Simulation summary

Compound; Symmetry; System; Method; Remark; Result
scheelite lutetium orthovanadate; -; applied [100]–[001] shear of +4.5%; GGA-PBEsol; -; "lowest optical phonon frequency at Γ (imaginary shown as negative) 107.2 cm-1; ε_∞ (isotropic average) 5.349; long-wavelength index of refraction (isotropic average) 2.313"
MoVS3Se; P3m1; -; r2SCAN+D3(BJ); -; lowest optical phonon frequency at Γ (imaginary shown as negative) 31.98 cm-1
HfZrS4; P2/m; uniaxial [010] strain of -1%; SevenNet-0+D3(BJ) (machine-learned potential); -; lowest optical phonon frequency at Γ (imaginary shown as negative) 27.01 cm-1
Ni3In; Pm-3m; -1.2% uniaxial strain along [001]; MACE-MPA-0 (machine-learned potential); -; lowest optical phonon frequency at Γ (imaginary shown as negative) 118.4 cm-1
Mg2Y3Sc; P4/mmm; uniaxial [100] strain of -1.5%; r²SCAN; -; lowest optical phonon frequency at Γ (imaginary shown as negative) 69.68 cm-1
InGa6P7; R3m; -2% biaxial strain in the (0001) plane; HSE; -; lowest optical phonon frequency at Γ (imaginary shown as negative) 41.98 cm-1
MoSi; P213; -; HSE; -; lowest optical phonon frequency at Γ (imaginary shown as negative) 87.84 cm-1
Mg3HgS4; P-43m; -; PET-OMAD-S (machine-learned potential); -; lowest optical phonon frequency at Γ (imaginary shown as negative) 49.95 cm-1
ScAlN2; P3m1; at a pressure of 2.5 GPa; r²SCAN; -; "lowest optical phonon frequency at Γ (imaginary shown as negative) 212.7 cm-1; orientation-averaged phonon thermal conductivity at 300 K 75.74 W m⁻¹ K⁻¹; lattice thermal conductivity κ_⊥ (normal to c) at 300 K 82.93 W m⁻¹ K⁻¹; c-axis lattice thermal conductivity at 300 K 61.36 W m⁻¹ K⁻¹; mean phonon thermal conductivity κ_ph at 300 K, excluding phonon-isotope scattering 75.78 W m⁻¹ K⁻¹"
wolframite-type InVO4; P2/c; -0.75% biaxial strain in the (100) plane; r²SCAN; -; "lowest optical phonon frequency at Γ (imaginary shown as negative) 86.88 cm-1; ε_∞ (isotropic average) 6.122; long-wavelength index of refraction (isotropic average) 2.474"
Si6CSn2Ge3; C2; -; r²SCAN; -; lowest optical phonon frequency at Γ (imaginary shown as negative) 80.62 cm-1
Hg4SSe2Te; R3m; -; r²SCAN; -; lowest optical phonon frequency at Γ (imaginary shown as negative) 15.05 cm-1
CdPb2Sn2Te5; Imm2; -; r²SCAN; -; lowest optical phonon frequency at Γ (imaginary shown as negative) -42.52 cm-1
Sc4PdNi2Cu; R-3m; +3% shear strain between [0001] and [1-100]; GGA-PBEsol; -; lowest optical phonon frequency at Γ (imaginary shown as negative) 71.05 cm-1
PtAgCu3; R3m; keeping the NiAgCu3 lattice; r²SCAN; -; lowest optical phonon frequency at Γ (imaginary shown as negative) 54.98 cm-1
α-diplatinum silicide; -; applied [110]–[001] shear of +1.8%; GGA-PBEsol; -; lowest optical phonon frequency at Γ (imaginary shown as negative) 136.6 cm-1
CNH6F; R3m; biaxially strained by +1% in the (0001) plane; HSE06+D3; -; lowest optical phonon frequency at Γ (imaginary shown as negative) 128.2 cm-1
AlGe2Sb; I-42d; -0.8% biaxial strain in the (001) plane; HSE; -; lowest optical phonon frequency at Γ (imaginary shown as negative) 67.14 cm-1
LaIrCuZn; R3m; keeping the SrIrCuZn lattice; GGA-PBEsol; -; lowest optical phonon frequency at Γ (imaginary shown as negative) 61.41 cm-1
Mg3Zn4O7; R3m; biaxially strained by +2% in the (0001) plane; GGA-PBEsol; -; lowest optical phonon frequency at Γ (imaginary shown as negative) 48.19 cm-1
Ba2AsTaO6; Fm-3m; -; r²SCAN; doubtful: two programs disagree under PBEsol; lowest optical phonon frequency at Γ (imaginary shown as negative) -243.2 cm-1
BaMnWO6; P312; +2% uniaxial strain along [11-20]; r²SCAN; -; lowest optical phonon frequency at Γ (imaginary shown as negative) 66.74 cm-1
Mn3MoRu2; P4/mmm; -; r²SCAN; doubtful; lowest optical phonon frequency at Γ (imaginary shown as negative) 119.5 cm-1
CdScAsS; R3m; -; PET-MAD-S 1.6 (machine-learned potential); -; lowest optical phonon frequency at Γ (imaginary shown as negative) 46.35 cm-1
In6P3AsSb2; P3m1; uniaxial [1-100] strain of -0.5%; GGA-PBEsol; -; lowest optical phonon frequency at Γ (imaginary shown as negative) 24.30 cm-1
Y3RuZn2; P4/mmm; -; HSE; -; lowest optical phonon frequency at Γ (imaginary shown as negative) 77.81 cm-1
Ge2Se3S; Fmm2; -; GGA-PBEsol; -; lowest optical phonon frequency at Γ (imaginary shown as negative) -82.69 cm-1
MoSTe; P-6m2; -; rVV10; -; lowest optical phonon frequency at Γ (imaginary shown as negative) 27.22 cm-1
Sn2V2CGe3; Pmm2; keeping the Sn2Si2CGe3 lattice; r²SCAN; doubtful; lowest optical phonon frequency at Γ (imaginary shown as negative) -38.26 cm-1
Zr4AgAl3; I4/mmm; -; HSE; -; lowest optical phonon frequency at Γ (imaginary shown as negative) 103.9 cm-1
Hf2TiSe6; R-3; biaxially strained by -1.5% in the (0001) plane; r2SCAN+D3(BJ); -; lowest optical phonon frequency at Γ (imaginary shown as negative) 59.28 cm-1
Be2Cd2ZnHgS6; Cm; applied [100]–[010] shear of +0.75%; GGA-PBEsol; -; lowest optical phonon frequency at Γ (imaginary shown as negative) 27.25 cm-1